Computed values

At the MACE-MPA-0 (machine-learned potential) level, a neutral vacancy on the oxygen sublattice (V_O) (site 9 of 9) in yttrium zirconium oxide YZr₄O₉ (space group #1) (28 atoms per supercell, pure elements as reference) shows a formation energy of 6.95 eV. According to SevenNet-0 (machine-learned potential), the (110) surface of TaCo2In (space group Fm-3m) (4.3 Å film) has a surface energy of 1.42 J/m². At the PBEsol level, the (101) surface of Hf5Ru4Co (space group P4/mmm) (12.5 Å film) shows a work function of 3.69 eV. At the r²SCAN level, the barium uranium manganese sulfide Ba₂UMnS₆ (space group #225) shows a bulk modulus of 62 GPa. According to HSE06+D3, W₂S₃Te (space group #10) has an electron effective mass of 0.52 electron masses. At the DD-r2SCANH level, a neutral vacancy on the oxygen sublattice (V_O) in CoNaK₂N₆O₁₂ (space group #202) (44-site supercell) shows a calculated widest gap near the Fermi level of 4.677 eV and a calculated gap between filled and empty levels of 4.677 eV. According to PBEsol, a (001) thin film of intermetallic Sr₂Pd (thickness ~10 Å, Ca replacing the outermost Sr atoms) has a work function of 2.58 eV. According to PBEsol, a (100) thin film of iron oxide Fe₂O₃ (thickness ~10 Å, Al replacing the outermost Fe atoms) has a magnetic moment of 0.27 μB per atom.